indium vacancy with 3 incorporated hydrogen atoms near the interface of amorphous HfO2 on amorphous In2O3, 3.0 angstroms inside the In2O3 (amorphous) from interface 1; HISS (remark: one site in one model; a metastable level in HSE06; includes a wider rearrangement of the stack; the same calculation in HSE06 missed its lab check); ε(+4/+3) − E_VBM, a-In2O3 1.15 eV